Calculated properties

With evGW0@r2SCAN, we obtain for K2AlInO4 (potassium aluminum indium oxide) [P2/m] a calculated energy band gap of 5.17 eV.